DFT results

Calculations on cubic In4AsP3 (Pm-3m, No. 221) with r²SCAN yield a lowest optical phonon at the zone centre (negative if imaginary) of 47.16 cm⁻¹. With r2SCAN+D3(BJ), we obtain for monoclinic MgGeO3 (magnesium metagermanate) (P21/m, No. 11) ((001) plane strained biaxially by +3.6%) a lowest optical phonon at the zone centre (negative if imaginary) of 87.72 cm⁻¹. Calculations on monoclinic Cu3SrBa2O6 (C2/m, No. 12) ((100) plane strained biaxially by +1.6%) with PET-OMAD-S (machine-learned potential) yield a lowest optical phonon at the zone centre (negative if imaginary) of 94.72 cm⁻¹. With MACE-MPA-0 (machine-learned potential), we obtain for tetragonal HfY2O3 (I4/mmm, No. 139) a lowest optical phonon at the zone centre (negative if imaginary) of 19.87 cm⁻¹. With PET-OMAD-S (machine-learned potential), we obtain for cubic V2RbCsN4 (F-43m, No. 216) (+2% axial strain along [110] at fixed cross-section) a lowest optical phonon at the zone centre (negative if imaginary) of 46.30 cm⁻¹. With GGA-PBEsol, we obtain for orthorhombic Sn3Co6V2Ti (Immm, No. 71) (under an applied pressure of 4 GPa) a lowest optical phonon at the zone centre (negative if imaginary) of 84.80 cm⁻¹. Calculations on FeCo2Mg4 (I4/mmm) with GGA-PBEsol yield a lowest optical phonon at the zone centre (negative if imaginary) of -112.9 cm⁻¹. Calculations on monoclinic TaHfTiGe6 (P2, No. 3) with MACE-MPA-0 (machine-learned potential) yield a lowest optical phonon at the zone centre (negative if imaginary) of 95.23 cm⁻¹. Calculations on beta-GaS (P63/mmc) with rVV10 yield a lowest optical phonon at the zone centre (negative if imaginary) of 24.01 cm⁻¹. Calculations on orthorhombic Pd5Ta (Cmmm, No. 65) (under biaxial strain of +2.4% in the (010) plane, other dimensions fixed) with MACE-MPA-0 (machine-learned potential) yield a lowest optical phonon at the zone centre (negative if imaginary) of 66.36 cm⁻¹. With DFT-LDA, we obtain for WC-type molybdenum monophosphide (under biaxial strain of +3% in the (11-20) plane, other dimensions fixed) a lowest optical phonon at the zone centre (negative if imaginary) of 365.7 cm⁻¹. Calculations on trigonal IrCuK2H6 (P-3m1, No. 164) ((0001) plane strained biaxially by -0.5%) with r²SCAN yield a lowest optical phonon at the zone centre (negative if imaginary) of -50.46 cm⁻¹.